DFT (PBEsol) run on Hf2PtNiSi2 in R3m finished: single-crystal elastic constant C13 = 110.6 GPa, single-crystal elastic constant C33 = 288.7 GPa, single-crystal elastic constant C44 = 76.70 GPa, ν_H = 0.300, longitudinal acoustic velocity (polycrystalline average) = 5.018 km/s, isotropic aggregate V_S = 2.683 km/s
DFT (PBEsol) run on CuLa2Si in R3m finished: single-crystal elastic constant C13 = 43.44 GPa, single-crystal elastic constant C33 = 46.25 GPa, single-crystal elastic constant C44 = 40.54 GPa, ν_H = 0.251, longitudinal acoustic velocity (polycrystalline average) = 3.721 km/s, isotropic aggregate V_S = 2.146 km/s
DFT (PBEsol) run on RhLaSr2 in R3m finished: single-crystal elastic constant C13 = 10.61 GPa, single-crystal elastic constant C33 = 35.14 GPa, single-crystal elastic constant C44 = 6.41 GPa, ν_H = 0.316, longitudinal acoustic velocity (polycrystalline average) = 2.689 km/s, isotropic aggregate V_S = 1.394 km/s
DFT (PBEsol) run on ZrIn2Al in I4/mmm finished: single-crystal elastic constant C13 = 48.08 GPa, single-crystal elastic constant C33 = 171.0 GPa, single-crystal elastic constant C44 = 68.26 GPa, ν_H = 0.220, longitudinal acoustic velocity (polycrystalline average) = 5.041 km/s, isotropic aggregate V_S = 3.021 km/s
DFT (PBEsol) run on chalcopyrite BeGeN2 finished: single-crystal elastic constant C13 = 139.5 GPa, single-crystal elastic constant C33 = 343.1 GPa, single-crystal elastic constant C44 = 196.0 GPa, ν_H = 0.210, longitudinal acoustic velocity (polycrystalline average) = 8.939 km/s, isotropic aggregate V_S = 5.416 km/s
DFT (PBEsol) run on CdCu2O4 in I4_1/a finished: single-crystal elastic constant C13 = 110.4 GPa, single-crystal elastic constant C33 = 310.0 GPa, single-crystal elastic constant C44 = 57.81 GPa, ν_H = 0.337
DFT (PBEsol) run on Tl2PdF6 in P-3m1 finished: single-crystal elastic constant C13 = 18.51 GPa, single-crystal elastic constant C33 = 33.52 GPa, single-crystal elastic constant C44 = 6.86 GPa, ν_H = 0.355, longitudinal acoustic velocity (polycrystalline average) = 2.341 km/s, isotropic aggregate V_S = 1.111 km/s
DFT (PBEsol) run on Ti2RuAu in P4/mmm finished: single-crystal elastic constant C13 = 163.1 GPa, single-crystal elastic constant C33 = 213.0 GPa, single-crystal elastic constant C44 = 66.57 GPa, ν_H = 0.360, longitudinal acoustic velocity (polycrystalline average) = 4.995 km/s, isotropic aggregate V_S = 2.333 km/s
DFT (PBEsol) run on Zn2MgSr in R-3m finished: single-crystal elastic constant C13 = 18.43 GPa, single-crystal elastic constant C33 = 46.67 GPa, single-crystal elastic constant C44 = 11.97 GPa, ν_H = 0.295, longitudinal acoustic velocity (polycrystalline average) = 3.796 km/s, isotropic aggregate V_S = 2.046 km/s
DFT (PBEsol) run on PbSr3Te4 in P4/mmm finished: single-crystal elastic constant C13 = 9.81 GPa, single-crystal elastic constant C33 = 91.85 GPa, single-crystal elastic constant C44 = 12.85 GPa, ν_H = 0.258, longitudinal acoustic velocity (polycrystalline average) = 3.407 km/s, isotropic aggregate V_S = 1.946 km/s
DFT (PBEsol) run on GaIn4P5 in I-4 finished: single-crystal elastic constant C13 = 54.37 GPa, single-crystal elastic constant C33 = 101.5 GPa, single-crystal elastic constant C44 = 46.93 GPa, ν_H = 0.283, Vickers hardness (empirical model) = 5.361 GPa, longitudinal acoustic velocity (polycrystalline average) = 5.002 km/s
DFT (PBEsol) run on NiCo3Ru2 in P3m1 finished: single-crystal elastic constant C13 = 150.0 GPa, single-crystal elastic constant C33 = 450.9 GPa, single-crystal elastic constant C44 = 110.9 GPa, maximum local spin moment = 1.721 μB, ν_H = 0.288, longitudinal acoustic velocity (polycrystalline average) = 6.389 km/s
DFT (PBEsol) run on CsGeBiBr6 in P312 finished: single-crystal elastic constant C13 = 8.86 GPa, single-crystal elastic constant C33 = 10.61 GPa, single-crystal elastic constant C44 = 4.82 GPa, ν_H = 0.357
DFT (PBEsol) run on BaSn3O4 in P-62c finished: single-crystal elastic constant C13 = 20.72 GPa, single-crystal elastic constant C33 = 128.4 GPa, single-crystal elastic constant C44 = 32.19 GPa, ν_H = 0.277
DFT (PBEsol) run on RhKTe2 in R3m finished: single-crystal elastic constant C13 = 26.44 GPa, single-crystal elastic constant C33 = 55.08 GPa, single-crystal elastic constant C44 = 18.86 GPa, ν_H = 0.282, longitudinal acoustic velocity (polycrystalline average) = 3.557 km/s, isotropic aggregate V_S = 1.960 km/s
DFT (PBEsol) run on Mn4AuC2As in P-6m2 finished: single-crystal elastic constant C13 = 156.1 GPa, single-crystal elastic constant C33 = 310.4 GPa, single-crystal elastic constant C44 = 91.06 GPa, maximum local spin moment = 2.148 μB, ν_H = 0.310, longitudinal acoustic velocity (polycrystalline average) = 5.802 km/s